Simulation summary

When an O atom (of a hydroxyl; neighbours In at 2.24 Å (which has 6 O), In at 2.32 Å (3 O), In at 2.38 Å (6 O); H at 0.984 Å; 0.98 Å from the defect) at interstitial H (charge -1; as a hydroxyl; nearest metals In at 2.4 Å, In at 2.5 Å, In at 2.6 Å, In at 2.9 Å and In at 3.1 Å) in amorphous multicomponent oxide with In, Ga and Zn cations in a mole ratio of 10:1:1 is calculated with r2SCAN (remark: not checked against measurements; a learned potential made the glass; it may ionize in a larger cell; metals trap two of the electrons, and in HSE06 such forms are almost never as stable as charge +1; without the cell's charged background, about 0.2 eV higher per unit of positive charge; with the core hole its sign may differ), the initial-state O 1s core-level shift (CLS) from the mean O binding energy in the defect-free film is 0.86 eV and the initial-state chemical shift of the O 1s XPS binding energy from the same atom's defect-free value is 1.29 eV.
We ran LAK on orthorhombic Ni$_3$Sb (r2SCAN structure, axes a < c < b) and found that its ballistic-limit conductance per cross-sectional area, current crossing the (111) plane is 0.900 ×10¹⁵ S/m².
When the aqueous reaction HBr + Ga(OH)2(PH2)(H2O) → PH3 + GaBr(OH)2(H2O) (undissociated molecules at 1 mol/L in pure water, no explicit solvent) is calculated with DLPNO-CCSD(T)/CBS//B3LYP-D4 plus ωB97M-V/SMD solvation (remark: checked against only a few measurements), the reaction free energy at 25 °C is -88.2 kJ/mol.
We ran PBEsol on P on O's site in bixbyite In2O3 in Ia-3 (charge +1, P relaxed off the site) and found that its shortest P–O distance among the neighbors of P and of its initial site is 1.69 Å, its longitudinal spring constant between phosphorus and its nearest oxygen atom among the neighbors of its relaxed and initial positions is 17.2 eV/Å², its shortest P–In distance among the neighbors of P and of its initial site is 2.34 Å, its longitudinal spring constant between phosphorus and its nearest indium atom among the neighbors of its relaxed and initial positions is 12.6 eV/Å², its d(P–In) for the 2nd–3rd closest In neighboring P or its starting site is 2.53 Å and its spring constant for stretching between phosphorus and each of the 2nd through 3rd closest indium atoms adjacent to it or to its initial position is 6.7 eV/Å².
We ran rev-vdW-DF2 on an adlayer of CN on Ni(111) (0.85 nm² cell) (remark: not checked against measurements) and found that its mean formation energy per adsorbate at 1.2 per nm², referenced to CH$_4$(g), NH$_3$(g) and H$_2$(g) is 2.12 eV, its mean formation energy per adsorbate at 2.4 per nm², referenced to CH$_4$(g), NH$_3$(g) and H$_2$(g) is 2.14 eV, its mean formation energy per adsorbate at 3.5 per nm², referenced to CH$_4$(g), NH$_3$(g) and H$_2$(g) is 2.16 eV, its mean formation energy per adsorbate at 4.7 per nm², referenced to CH$_4$(g), NH$_3$(g) and H$_2$(g) is 2.20 eV and its mean formation energy per adsorbate at 11.8 per nm², referenced to CH$_4$(g), NH$_3$(g) and H$_2$(g) is 3.05 eV.
We ran r2SCAN on Ru on Nb's site in B-Nb2O5 in C2/c and found that its closest ruthenium–oxygen distance, charge state +3 is 1.72 Å, its magnitude of the Ru displacement from its lattice site for defect charge +3 is 0.16 Å, its closest ruthenium–oxygen distance, charge state +2 is 1.76 Å, its magnitude of the Ru displacement from its lattice site for defect charge +2 is 0.14 Å, its closest ruthenium–oxygen distance, charge state -1 is 1.83 Å and its magnitude of the Ru displacement from its lattice site for defect charge -1 is 0.17 Å.
We ran r2SCAN+rVV10//rev-vdW-DF2 on Al(CH3CH(CH3)O)(N(CH3)2)2 adsorbed on Al-terminated Al3Ti(110) (remark: the same calculation in rev-vdW-DF2 missed its lab check) and found that its chemisorption or physisorption energy (negative if bound) is -3.23 eV and its formation energy with Al(s), CH$_4$(g), H$_2$O(g), NH$_3$(g) and H$_2$(g) as reference species is 2.20 eV.
We ran PBEsol ΔSCF on r2SCAN+rVV10 geometries on a C atom (bonded to O and 2 C; one of 2 alike) of intact adsorbed acetylacetone (enol) on bare Cu(111) (coverage 1.14 per nm²) (remark: not checked against measurements) and found that its core-level C 1s binding-energy shift (relative to C bonded to O and 2 C in gaseous Hacac, 1.25, 1.43 and 1.50 Å from its heavy neighbours, after adding the adsorbate-free surface's work function) is -2.07 eV.
We ran HSE06 on r2SCAN geometries on an O atom (bonded to 1 In, 1 Ga and 1 Zn; 2.52 Å from the defect) at interstitial H (charge +1; as a hydroxyl; nearest metals Zn at 2.2 Å, Ga at 2.4 Å, Zn at 2.6 Å, Zn at 2.7 Å and In at 2.7 Å) in a-InGaZnO$_4$ model prepared by cooling at 270 K/ps (remark: such values missed their lab check; a learned potential made the glass) and found that its ¹⁷O quadrupolar coupling constant C_Q is 6.92 MHz.
We ran r2SCAN+rVV10 on the P21/c monoclinic phase of HfO$_2$ with Te dopants occupying 12.5% of cation sites (stress-free, one quasi-random Hf28Te4O64 cell) and found that its monoclinic cell angle is 99.1 ° and its volume per cation is 35.13 Å³.
We ran rev-vdW-DF2//r2SCAN+rVV10 on the reaction Ru(chd)(CO)3 → Ru(chd)(CO)2* + CO* (Ru(chd)(CO)3 = tricarbonyl(1,3-cyclohexadiene)ruthenium) at a full inhibitor layer of aniline (bound by aniline → C6H6N* + ½ H2; 1.9 per nm²), less one molecule per cell, on clean Ru(0001) (1.57 nm² cell) (remark: not checked against measurements) and found that its E$_{TS}$ relative to the separated reactants is -3.77 eV, its activation barrier relative to the adsorbed state is 0.07 eV, its change in transition-state energy due to the inhibitor (inhibited − uninhibited, most favorable site on each) is -0.33 eV and its reaction energy from the separated reactants to the adsorbed products is -4.27 eV.
When the gas-phase dissociation Ta(NtBu)F3 → Ta(NtBu)F2 + F is calculated with r2SCAN-D4//ωB97X-D3(BJ) (remark: not checked against measurements), the D_0 is 6.52 eV.
We ran TASK on r2SCAN geometries on the I1 stacking fault on (0001) in BeO (beryllium oxide) in P6$_3$mc, #186 (under 3% compressive strain along the plane's normal, counting the work against that constant stress, repeated every 49 Å) (remark: not checked against measurements) and found that its theoretical bandgap of the fault-free crystal is 10.121 eV.
We ran PBEsol on m-phase HfO$_2$ (P21/c) containing calcium at 6.25% and molybdenum at 6.25% of all cations (stress-free, one quasi-random Hf28Ca2Mo2O64 cell) and found that its mean static k value at fixed strain is 20.3, its smallest principal static relative permittivity, strain-clamped is 16.4, its intermediate principal static κ at fixed strain is 21.4 and its highest principal static k value at fixed strain is 23.0.
We ran rev-vdW-DF2//r2SCAN+rVV10 on the reaction O-[C5H13O2Si]* + HfCl4 → O-HfCl3* + [C5H13O2Si]Cl at a full inhibitor layer of trimethoxy(propyl)silane (bound by Si(nPr)(OMe)3 + H* → SiC5H13O2* + CH4O; 1.6 per nm²), less one molecule per cell, on a-Ta$_2$O$_5$ (4.7 OH/nm²) (1.27 nm² cell) (remark: not checked against measurements; one patch of a glass that a learned potential made; the slab has a lower form) and found that its E$_{TS}$ relative to the separated reactants is 0.93 eV, its activation barrier relative to the adsorbed state is 2.46 eV, its reaction energy from the separated reactants to the adsorbed products is -0.74 eV and its reaction energy from the separated reactants to the separated products is 0.12 eV.
We ran r2SCAN + T-matrix and Boltzmann transport on $\mathrm{N_{O}}$ in MgO (magnesium oxide) in Fm$\bar{3}$m, #225 (charge +1, 2 unpaired electrons, no free-carrier scattering, 1e20 defects/cm³) (remark: this method missed its lab check on dopants that give free carriers; the defect's scattering is probably a little low; leaves out scattering by the defect's spin or reorientation) and found that its lattice thermal conductivity κ$_L$ at 200 K is 58.2 W/m-K, its lattice thermal conductivity κ$_L$ at 400 K is 31.2 W/m-K and its lattice thermal conductivity κ$_L$ at 600 K is 20.8 W/m-K.
When the reaction Si-CH3 + NH3 → Si-NH2 + CH4 of one molecule with one Si-CH3 bond in amorphous SiC:H with a hydrogen content of 42 at.% (simulation cell Si$_{40}$C$_{44}$H$_{60}$) (lowest found in a search over such bonds) is calculated with r2SCAN on r2SCAN+rVV10 geometries (remark: barely checked against measurements; the glass is a bond-switching model; probably about 0.2 eV too low, to judge by coupled cluster on molecules), the transition state energy E$_{TS}$ (referenced to the free gas and pristine glass) is 2.08 eV.
When the elementary step SiCl$_3$I* → SiCl$_3$* + I* on Si-terminated MoSi$_2$(10$\bar{1}$1) (hexagonal phase) is calculated with optB88-vdW//rev-vdW-DF2 (remark: the same calculation in rev-vdW-DF2 missed its lab check), the activation energy from the adsorbed reactant is 0.35 eV and the saddle-point energy with respect to the gaseous reactant is -0.30 eV.
We ran HSE06 on Pt_i (intralayer) in free-standing monolayer 1T-PtSe$_2$ (remark: the same atoms are lower as another defect; such sites, shapes and spins missed their lab check) and found that its μ$_{spin}$, net, at charge +1 is 1 Bohr magnetons, its μ$_{spin}$, net, at charge 0 is 0.0 Bohr magnetons and its μ$_{spin}$, net, at charge -1 is 3 Bohr magnetons.
When the reaction 3 Al(CH3CH(CH2)CH3)3(g) + Cu(P(CH3)3)(acac)(g) → CuAl2(s) + Al(CH3CH(CH2)CH3)2(acac)(g) + 7 CH3C(CH2)CH3(g) + P(CH3)3(g) + 7/2 H2(g) (acac: acetylacetonate) is calculated with RPBE//rev-vdW-DF2 (remark: this method missed its lab check, putting depositions too far uphill), the electronic energy change of the reaction, ΔE is 0.84 eV, the reaction free energy at 200 °C with each gas at 1 bar is -5.95 eV, the reaction free energy at 300 °C with each gas at 1 bar is -7.15 eV and the reaction free energy at 400 °C with each gas at 1 bar is -8.36 eV.
When a C atom (in C5CrO5; bonded to Cr, and to 2 Ni and 2 Al of the surface) of reacted Cr(CO)6 (split into C5CrO5 (on Al and Ni) and CO (on Ni)) on bare NiAl(110) (coverage 1.08 per nm²) is calculated with PBEsol ΔSCF on r2SCAN+rVV10 geometries (remark: not checked against measurements; other products may be lower), the C 1s core-electron binding energy shift (ΔCEBE) from the C with bonded neighbours O and Cr in Cr(CO)$_6$ vapour, once the pre-adsorption work function is added to the surface value is -5.65 eV.
We ran r2SCAN+rVV10 on the band of the antisymmetric deformation of SiH3 bonded to Si (4 modes per cell) at the reacting site after the step Si2H6(g) → SiH3* + SiH3* (at the two atoms of one dimer (bare Si and bare Si)) on otherwise H-covered Si0.5Ge0.5(001)-2×1 (2.5 nm² cell) (remark: the product may have lower forms) and found that its harmonic wave number of the lowest-energy mode in the band is 933 cm-1 and its harmonic vibrational frequency of the band's highest mode is 938 cm-1.
We ran r2SCAN+rVV10 on a parallel-plate capacitor of wurtzite-type Zn$_{0.67}$Mg$_{0.33}$O(0001) with both Ir(111) plates grounded (8 cation planes thick, ordered alloy with zigzag chains of the rarer cation, fcc Ir strained to fit the film, abrupt single-domain model) (remark: not checked against measurements; a band edge is near the Fermi level in r2SCAN+rVV10, so carriers may spill into the film) and found that its internal electric field along the film normal (positive along the polarization) is 5.1 MV/cm.
When Ge-substituted ZrO$_2$ with the tetragonal P42/nmc structure and an Ge cation fraction of 6.25% (stress-free, one quasi-random Zr30Ge2O64 cell) is calculated with r2SCAN+rVV10, the Bader charge of Ge (average) is 2.48 e, the Bader charge of Zr (average) is 2.70 e and the Bader charge of O (average) is -1.34 e.